Computed values

At the vdW-DF-cx level, a neutral C interstitial defect ($\mathrm{C_{i}}$) in Au$_5$Ag (P4/mmm) (24-atom simulation cell) shows a density of states within about 0.4 eV of the Fermi level of 0.311 states/eV per atom. At the vdW-DF level, Ir$_3$Rh$_2$(110) surface (I4/mmm) (3.8-Å-thick slab) (remark: doubtful: it includes the strain energy of another functional's geometry) shows a surface energy of 2.64 J/m². At the HSE06 level, the (010) surface of MgZn3SeTe3 (Cm) (10.7 Å film) shows an ionization energy of 5.96 eV. According to PBEsol+SOC, MgGdAg(10$\bar{1}$0) surface (P$\bar{6}$2m) (6.6-Å-thick slab) (remark: not the ground state; doubtful: the cell's symmetry or starting geometry may have kept it from a lower structure) has a work function of 3.25 eV.